DFT results

compound, symmetry, case, functional, remark, result
transition state of the gas-phase ligand metathesis of SiH2ClCH2CH3 with Zn(C2H5)2 yielding SiH2(CH2CH3)2 and Zn(C2H5)Cl, -, via the spin-singlet route, ωB97X-D3(BJ), -, Zn-Cl distance (forming bond) 2.50 Å; Mayer bond order between the bond-forming Zn and Cl atoms 0.36
an O vacancy with added 2 H near the interface of monoclinic HfO2(001) on amorphous SiO2, -, 0.2 Å into the monoclinic HfO2 from interface 1, r²SCAN, one site in one model; the defect moves or rebonds away from this site; the passivant doesn't stay bonded at the defect; not checked against measurements, passivation reaction energy (negative if exothermic) exchanging atoms with H2 molecules (Fermi level at mid-gap of monoclinic HfO2) 0.00 eV
A-type lanthanum oxide, -, "vacancy-Y pair (VO–YLa), charge -1, spin 1/2, on the O site with 6 La at a mean 2.73 Å, about C1 symmetry, nucleus: Y with 6 O at 2.22 to 3.05 Å, part of the defect, 5.19 Å from the atom with the most spin", r²SCAN on HSE06 geometries, this charge is never the stable one; the defect's images may have set the spin's place; the isotropic part lacks core polarization, A_iso(⁸⁹Y) -0.80 MHz; ⁸⁹Y dipolar hyperfine coupling constant T (A∥ = A_iso + 2T) -0.95 MHz
hexagonal WS2 (tungsten disulfide), No. 194, "2H phase, stretched in the [10-10] direction, transverse and shear stresses relaxed", r²SCAN+rVV10, -, transverse strain along [-12-10] at 30% tensile strain -4.8 %
amorphous In-Ga-Zn oxide (In:Ga:Zn = 1:2:1), -, "O atom (bonded to 3 In; 3.09 Å from the defect) at interstitial H (charge -1; as a hydroxyl; nearest metals Zn at 2.3 Å, Ga at 2.6 Å, In at 2.7 Å, In at 2.7 Å and In at 2.8 Å)", r²SCAN, "such values missed their lab check; a learned potential made the glass; metals trap two of the electrons, and in HSE06 such forms are almost never as stable as charge +1; includes a lasting rearrangement of the glass", C_Q(¹⁷O) 4.63 MHz; quadrupolar asymmetry parameter ηQ 0.18
amorphous In-Zn oxide (In:Zn = 1:3), -, "O atom (bonded to 3 In and 1 Zn; 3.61 Å from the defect) at an O vacancy holding two H (charge 0; as two H on metals; the missing O was bonded to 1 In and 3 Zn; nearest metals In at 2.0 Å, Zn at 2.1 Å, Zn at 2.1 Å, Zn at 2.3 Å and In at 3.3 Å)", LAK on r²SCAN geometries, such values missed their lab check; a learned potential made the glass, C_Q(¹⁷O) -1.85 MHz
reactant complex of the gas-phase ligand exchange ScCp2Cl + SiH3N(CH3)2 → Sc(N(CH3)2)Cp2 + SiH3Cl, -, in the singlet electronic state, ωB97X-D3(BJ), -, Si–Cl separation for the bond created by the reaction 3.13 Å; Si-Cl Mayer bond order (bond formed by the reaction) 0.09
amorphous Ga-Zn mixed oxide with a molar Ga-to-Zn ratio of 2:1, -, "Ga atom (bonded to 4 O; 3.67 Å from the defect) at an O vacancy (charge +2; the missing O was bonded to 2 Ga and 1 Zn; nearest metals Zn at 2.2 Å, Ga at 2.9 Å, Ga at 3.4 Å, Ga at 3.4 Å and Zn at 3.4 Å)", r²SCAN, "such values missed their lab check; a learned potential made the glass; includes a lasting rearrangement of the glass; the sign means little, as η is near 1", ⁷¹Ga quadrupole coupling constant (C_Q) 16.1 MHz; quadrupolar asymmetry parameter ηQ 0.90